Calculated properties

crystal	method	separation work [J m⁻²]	shortest interfacial contact distance [Å]	interface dipole [eV]
P4/nmm SnO(001) on P63mc ZnO(11-20)	r2SCAN+rVV10	0.79	2.70	-1.16